Computed values

crystal	functional	remark	result
VPt3 on 4H-SiC(0001)	DFT (r2SCAN)	-	interface energy 0.71 J/m²
film of V(110) on AlF3(01−12)	r2SCAN+rVV10	-	spacing 1.42 Å
monolayer ZrS2 on Mo(110)	r2SCAN+rVV10	the sheet didn't stay whole	unrelaxed work of separation 2.488 J/m²; spacing 2.069 Å; work function of the contact 4.670 eV; change of vacuum level on adding the sheet 0.466 eV
Y2SiO5(20-1) [C2/c]/Ta(110) [Im-3m] junction	r2SCAN+rVV10	this method missed its lab check	static permittivity of the film along the normal 11.0
Ta5N6(0001) [P63/mcm]/PrB6(111) [Pm-3m] junction	r2SCAN+rVV10	-	work of separation 1.93 J/m²; shortest distance across 2.41 Å; contact potential -0.07 eV
GdSb(100) [Fm-3m]/Ag2MoO4(110) [Fd-3m] junction	r2SCAN+rVV10	-	shortest distance across 2.15 Å; interface dipole -1.23 eV
Fe4N(110) [Pm-3m]/HgCdTe2(100) [P-4m2] [zincblende (110)]	r2SCAN+rVV10 with HSE06 band edges	this method failed a lab check: a barrier's change between two metals on one substrate	electron barrier -0.31 eV; hole barrier 0.74 eV
Fm-3m MgO(100) on Fm-3m VN(100)	r2SCAN+rVV10	carriers leaked into the film; this method missed its lab check	electronic permittivity of the film along the normal 3.02
ScPt(110) [Pm-3m]/ScPt3(110) [Pm-3m] junction	r2SCAN+rVV10	-	work of separation 4.05 J/m²; shortest distance across 2.52 Å; contact potential -1.11 eV
interface of BaTiO3 with Sr0.5Ca0.5Sn0.25Ti0.75O3 on BaTiO3(001)	a dielectric-dependent hybrid + SOC	this method failed a lab check: barrier for electrons	electron barrier from the first layer into the second 0.371 eV
a-SiO2/largely crystalline HfO2 with a layer of (Li,Na)O_x, Li:Na = 75:25	DFT (r2SCAN)	a learned potential made the glass	threshold shift -1.028 V; added thickness 1.077 Å; energy per cation from its crystalline oxide -0.856 eV
P-3m1 CaMg2As2(0001) on P63/mmc MoSe2(0001)	r2SCAN+rVV10	-	work of separation 0.42 J/m²; shortest distance across 2.93 Å; interface dipole -0.35 eV